Computed values

At the transition-state theory on optB88-vdW//r²SCAN+rVV10 level, the reaction O-H* + HfCl4 → O-HfCl3* + HCl at a full inhibitor layer of benzoic acid (bound by PhCOOH + OH* → C7H5O2* + H2O; 5.0 per nm²), less one molecule per cell, on amorphous HfO2 with 6.7 OH per nm² (1.19 nm² cell, gas at 10 Pa) (remark: not checked against measurements; a higher saddle may lie on the way; a surface atom is drawn up, over an unknown barrier; an unconfirmed saddle; one patch of a glass that a learned potential made; the inhibitors move aside, over an unknown barrier; with estimated vibrations) shows an Arrhenius activation energy referenced to the adsorbed state at 250 °C of 0.73 eV, a log10 of the rate constant from the adsorbed state in s⁻¹ at 250 °C of 5.1 and a decadic logarithm of the reaction probability per incident molecule at 250 °C of -5.9.
According to transition-state theory on rev-vdW-DF2//r²SCAN+rVV10, the reaction [C4H9S]* + WF6 → F* + [C4H9S]WF5 at a full inhibitor layer of butanethiol (bound by BuSH → C4H9S* + ½ H2; 5.6 per nm²), less one molecule per cell, on bare TiN(100) (1.78 nm² cell, gas at 10 Pa) (remark: not checked against measurements; from a constrained structure, not a true saddle; the reference layer relaxed to a lower form; the top may be a constrained point on the way into the layer; with estimated vibrations) has an Arrhenius activation energy referenced to the adsorbed state at 400 °C of 0.79 eV, a log10 of the rate constant from the adsorbed state in s⁻¹ at 400 °C of 4.9 and a decadic logarithm of the reaction probability per incident molecule at 400 °C of -8.1.
At the transition-state theory on r²SCAN+rVV10 level, the reaction [C6H5FN]* + MoCl5 → Cl* + [C6H5FN]MoCl4* at a full inhibitor layer of FC6H4NH2 (bound by FC6H4NH2 → C6H5NF* + ½ H2; 2.7 per nm²) on bare W(110) slab (1.48 nm² supercell, gas pressure 10 Pa) (remark: not checked against measurements; each molecule is taken to wait as the bound ion; from a constrained structure, not a true saddle; the adsorbed precursor is ionized, so this holds only at about one per cell; with estimated vibrations) shows an Arrhenius activation energy referenced to the adsorbed state at 400 °C of 0.80 eV, a log10 of the first-order pre-exponential factor for reaction of the adsorbed species in s⁻¹ at 400 °C of 11.4, a log10 of the rate constant from the adsorbed state in s⁻¹ at 400 °C of 5.4 and a log10 of the gross forward rate per site in s⁻¹ at 400 °C, not corrected for the reverse reaction of 4.0.
At the transition-state theory on optB88-vdW//r²SCAN+rVV10 level, the reaction [C9H17N2]* + Ru(tmm)(CO)3 → [C9H17N2]Ru(tmm)(CO)2* + CO (Ru(tmm)(CO)3 = tricarbonyl(trimethylenemethane)ruthenium) at a full inhibitor layer of 1,3-diisopropylimidazol-2-ylidene (bound by IiPr + H* → C9H17N2*; 0.7 per nm²) on methylated a-SiO2 representing SiOCH, with surface densities of 2.8 nm⁻² for Si-CH3 and 1.4 nm⁻² for OH (1.45 nm² supercell, gas pressure 10 Pa) (remark: not checked against measurements; a higher saddle may lie on the way; an upper limit; from a constrained structure, not a true saddle; one patch of a glass that a learned potential made; the slab may have a lower form; with estimated vibrations) shows an Arrhenius activation energy referenced to the adsorbed state at 250 °C of 2.57 eV, a log10 of the rate constant from the adsorbed state in s⁻¹ at 250 °C of -11.6 and a decadic logarithm of the reaction probability per incident molecule at 250 °C of -23.0.
At the transition-state theory on r²SCAN+rVV10 level, the reaction Ru(acac)2(CO)2 → Ru(acac)2(CO)* + CO* (Ru(acac)2(CO)2 = bis(acetylacetonato)dicarbonylruthenium) at a full inhibitor layer of acetylacetone (enol) (bound by Hacac → C5H7O2* + ½ H2; 2.5 per nm²) on bare Ru(0001) slab (1.57 nm² supercell, gas pressure 10 Pa) (remark: not checked against measurements; a higher saddle may lie on the way; from a constrained structure, not a true saddle; with estimated vibrations) shows an Arrhenius activation energy referenced to the adsorbed state at 250 °C of 1.48 eV, a log10 of the first-order pre-exponential factor for reaction of the adsorbed species in s⁻¹ at 250 °C of 13.1, a log10 of the rate constant from the adsorbed state in s⁻¹ at 250 °C of -1.1 and a log10 of the gross forward rate per site in s⁻¹ at 250 °C, not corrected for the reverse reaction of -4.9.
At the transition-state theory on r²SCAN+rVV10 level, the reaction CoCp(CO)2 → C7H4CoO2* + H* (by C-H scission; CoCp(CO)2 = dicarbonyl(cyclopentadienyl)cobalt) on bare Cu(111) slab (0.88 nm² supercell, gas pressure 10 Pa) (remark: this method missed its lab check on sticking probabilities; a structure isn't fully relaxed) shows an Arrhenius activation energy referenced to the adsorbed state at 250 °C of 1.10 eV, a log10 of the first-order pre-exponential factor for reaction of the adsorbed species in s⁻¹ at 250 °C of 13.3 and a log10 of the rate constant from the adsorbed state in s⁻¹ at 250 °C of 2.7.
At the transition-state theory on rev-vdW-DF2//r²SCAN+rVV10 level, the reaction Ru(tmm)(CO)3 → C7H5O3Ru* + H* (by C-H scission, and then H2O leaves to the gas; Ru(tmm)(CO)3 = tricarbonyl(trimethylenemethane)ruthenium) at a full inhibitor layer of 3-hexyne (bound by hexyne + H* → C6H11*; 2.8 per nm²) on wurtzite CoO(0001) with 5.7 bridging OH per nm² (a model of cobalt's native oxide) (1.40 nm² cell, gas at 10 Pa) (remark: not checked against measurements; an unconfirmed saddle; this method nearly closes the oxide's gap; with estimated vibrations) shows an Arrhenius activation energy referenced to the adsorbed state at 250 °C of 2.53 eV, a log10 of the rate constant from the adsorbed state in s⁻¹ at 250 °C of -11.4, a log10 of the rate constant of the reverse reaction in s⁻¹ at 250 °C of 11.8 and a decadic logarithm of the reaction probability per incident molecule at 250 °C of -31.1.
According to transition-state theory on optB88-vdW//r²SCAN+rVV10, the reaction O-H* + Ru(EtCp)2 → O-Ru(EtCp)* + EtCpH (Ru(EtCp)2 = bis(ethylcyclopentadienyl)ruthenium) at a full inhibitor layer of (dimethylamino)trimethylsilane (bound by SiMe3(NMe2) + H* → SiC3H9* + C2H7N; 2.5 per nm²), less one molecule per cell, on NH2/OH/NH-terminated amorphous Si2N2O (1.7, 3.4 and 3.4 groups/nm², respectively) (1.18 nm² supercell, gas pressure 10 Pa) (remark: not checked against measurements; its edge-sharing tetrahedra may be unusually reactive; one patch of a glass that a learned potential made; the slab has a lower form; with estimated vibrations) has an Arrhenius activation energy referenced to the adsorbed state at 250 °C of 2.48 eV, a log10 of the rate constant from the adsorbed state in s⁻¹ at 250 °C of -11.1, a log10 of the rate constant of the reverse reaction in s⁻¹ at 250 °C of 8.9 and a decadic logarithm of the reaction probability per incident molecule at 250 °C of -21.0.
According to transition-state theory on HSE06-D3(BJ)//r²SCAN+rVV10, the reaction Ru(acac)(CO)2* + H2 → RuH(CO)2* + Hacac on amorphous Ta2O5 with 4.7 OH per nm², carrying the product of O-H* + Ru(acac)2(CO)2 → O-Ru(acac)(CO)2* + Hacac (1.27 nm² supercell, gas pressure 10 Pa) (remark: not checked against measurements; a lower path may exist; one patch of a glass that a learned potential made; the precursor's own reaction is doubtful; the reference surface relaxed to a lower form; the slab has a lower form) has an Arrhenius activation energy referenced to the adsorbed state at 250 °C of 1.67 eV, a log10 of the rate constant from the adsorbed state in s⁻¹ at 250 °C of -5.5, a log10 of the rate constant of the reverse reaction in s⁻¹ at 250 °C of -0.4 and a decadic logarithm of the reaction probability per incident molecule at 250 °C of -17.8.